DFT results

We ran r2SCAN meta-GGA on Fe4 Ga1 Rh2 Si1 (P$\bar{4}$m2, #115) and found that its perceptual lightness L* is 80, its CIELAB a* is 1, its CIELAB b* is 10 and its CIELAB chroma C* is 10.
When ordered ScTe$_{0.5}$Se$_{0.5}$ (P$\bar{6}$m2, #187) is calculated with r2SCAN meta-GGA, the perceptual lightness L* is 56, the CIELAB a* is 11, the CIELAB b* is 4 and the CIELAB chroma C* is 12.
We ran r2SCAN meta-GGA on Au2 P2 Sn1 (Cmcm, #63) and found that its perceptual lightness L* is 76, its CIELAB a* is -4, its CIELAB b* is 3 and its CIELAB chroma C* is 5.
When B1 Pd1 Pt1 (P2/m, #10) is calculated with r2SCAN meta-GGA, the perceptual lightness L* is 74, the CIELAB a* is 0.00, the CIELAB b* is 3 and the CIELAB chroma C* is 3.
We ran r2SCAN meta-GGA on bcc neodymium and found that its perceptual lightness L* is 80, its CIELAB a* is 1, its CIELAB b* is 0.00 and its CIELAB chroma C* is 1.
We ran r2SCAN meta-GGA on Ge2 Mn3 Ni7 (I4/mmm, #139) and found that its perceptual lightness L* is 80, its CIELAB a* is -1, its CIELAB b* is 2 and its CIELAB chroma C* is 2.
When Hf5Ga (Cmmm) is calculated with r2SCAN meta-GGA, the perceptual lightness L* is 79, the CIELAB a* is 3, the CIELAB b* is 4 and the CIELAB chroma C* is 6.
We ran r2SCAN meta-GGA on Cu1 Nb5 (Cmmm, #65) and found that its perceptual lightness L* is 83, its CIELAB a* is 1, its CIELAB b* is 5 and its CIELAB chroma C* is 5.